Computed values

the dissociation of Si<sub>2</sub>H<sub>6</sub>* into SiH<sub>3</sub>SiH<sub>2</sub>* and H* on the Si-terminated NbSi<sub>2</sub>(10-12) surface precovered with 13.7 Si atoms/nm² (surface cell area 1.53 nm²) was studied in harmonic transition-state theory on RPBE//rev-vdW-DF2 (remark: the layer has a lower arrangement that the search missed), where its base-10 logarithm of the per-site reverse rate constant in s⁻¹ at 300 °C and unit coverages equals -2.1 and its base-10 logarithm of the reactive sticking coefficient at 300 °C equals -12.4.